Simulation summary

With r2SCAN meta-GGA, we obtain for the Cu_Sc substitutional defect at the Al3Sc(111)/Ru(0001) coincidence-lattice interface (one solute atom per 0.87 nm², matched at 3:13 surface cells, rotated by 16.1°, Ru strained by 2.7% and 2.7%) (remark: not checked against measurements; an idealized interface, with no sites tried inside the Ru; the conductor would break within itself first) a free-surface segregation energy from a substitutional site in bulk Al3Sc (negative if bound), solute on the Al3Sc fracture surface of -0.57 eV.